Computed values

defect chalcopyrite ZnGa2S4 (I-4) by DFT-r2SCAN → total magnetic moment per atom 0.00 μ_B/atom
rhombohedral Mg6Ni13Rh3Si7 (R3m, No. 160), (21-31) surface plane, spin-paired calculation by DFT-r2SCAN → specific surface energy 1.87 J m-2
rhombohedral Sr3Gd(BO3)3 (R-3, No. 148) by DFT-HSE06 (remark: the magnetic order is undecided) → total magnetic moment per atom 0.00 μ_B/atom
double perovskite Ca2LuSbO6 by DFT-r2SCAN → density 6.14 g cm⁻³, ΔE vs. competing phases -46 meV per atom, cohesive energy per atom 5.76 eV atom⁻¹
GaGeSe (R-3m) by DFT-r2SCAN → density 4.92 g cm⁻³, ΔE vs. competing phases 7 meV per atom, cohesive energy per atom 3.54 eV atom⁻¹
rhombohedral CaCdHf2O6 (R-3, No. 148) by DFT-HSE06 → calculated band gap 5.24 eV
orthorhombic Be2AsBr (Pna21, No. 33) by DFT-HSE06 → calculated band gap 3.43 eV
tetragonal SrCaCuSF3 (P4/nmm, No. 129) by DFT-r2SCAN → total magnetic moment per atom 0.00 μ_B/atom
tetragonal Ti4In2N (I41/amd, No. 141) by DFT-r2SCAN → formation energy -0.78 eV atom⁻¹
tetragonal Sr4LaBiSe4 (I4/m, No. 87) by DFT-r2SCAN → bulk elastic modulus 44 GPa
Ti18Al5Sb6N9 (Cm) by DFT-r2SCAN → calculated band gap 0.00 eV
rhombohedral bismuth oxide (R-3c, No. 167) by DFT-HSE06 → calculated E_g (direct) 3.69 eV, calculated E_g (with SOC) 2.99 eV; vs experiment: Bi2O3 (P21/c): band gap = 2.8 eV (approximate); Bi2O3 (β, tetragonal, P-421c): band gap = 2.58 eV
monoclinic BeGaBr3 (P21/c, No. 14) by DFT-r2SCAN → shear modulus μ 6 GPa, Young's modulus 15 GPa
LaNi2Pt3 (P6/mmm) by DFT-r2SCAN → density 13.84 g cm⁻³, ΔE vs. competing phases -15 meV per atom, cohesive energy per atom 5.76 eV atom⁻¹, density of states at the Fermi energy 0.76 per eV per atom
triclinic Mg5Ta4O15 (P1, No. 1) by DFT-PBEsol → shear modulus μ 89 GPa, Young's modulus 227 GPa
orthorhombic KZn4P3 (Cmcm, No. 63), (021) surface plane by DFT-r2SCAN → specific surface energy 0.50 J m-2
tetragonal tritin tetroxide (P42/mbc, No. 135) by r2SCAN+rVV10 (remark: with spin-orbit coupling) → ΔE vs. competing phases 53 meV per atom
hexagonal Re3N (P63/mmc, No. 194) by DFT-r2SCAN → shear modulus μ 222 GPa, Young's modulus 565 GPa
tetragonal Hf2CN (I41/amd, No. 141) by DFT-r2SCAN → density 13.20 g cm⁻³, ΔE vs. competing phases -13 meV per atom, cohesive energy per atom 7.85 eV atom⁻¹, density of states at the Fermi energy 0.20 per eV per atom
rhombohedral GaTaO3 (R3m, No. 160) by DFT-HSE06 → average volume per atom 12.8 A^3/atom
hexagonal Tb3Ni7B2 (P63/mmc, No. 194) by DFT-r2SCAN → density 9.62 g cm⁻³, ΔE vs. competing phases -16 meV per atom, density of states at the Fermi energy 0.46 per eV per atom
rhombohedral Hf3Tl2C2 (R-3m, No. 166) by DFT-r2SCAN → total magnetic moment per atom 0.00 μ_B/atom
rhombohedral VPt4Ag3 (R-3m, No. 166) by DFT-r2SCAN → max. atomic moment 1.81 μB, magnetization 0.00 T, spin polarization ratio at the Fermi energy (absolute value) 0.00 %, energy of the lowest non-ferromagnetic order relative to the ferromagnetic state -56 meV per magnetic atom
orthorhombic CaNi2O3(O2) (Pmmn, No. 59) by r2SCAN+U → density 3.84 g cm⁻³, ΔE vs. competing phases 124 meV per atom